Formula; Space group; System; Functional; Remark; Relative enthalpy ΔH (vs. zincblende) [meV/atom]
SnGe; P63/mmc; at 6 GPa; PW91; doubtful: it includes the strain energy of another functional's geometry; -9.30